Calculated properties

With HSE06 hybrid DFT, we obtain for P on Si's site with added H near the interface of HfSiO4 on Si(001) (3.2 Å into the Si from interface 1, the upper (001) face of Si against HfSiO4) (remark: one site in one model; its depth differs with its charge; not checked against measurements) a binding energy Eb (> 0 if bound) with respect to the H interstitial 7.9 Å deep in Si, for EF at the Si VBM of 1.09 eV and a binding energy relative to interstitial H at a depth of 7.9 Å in the Si (positive if bound) with the Fermi level at Si midgap of 1.09 eV.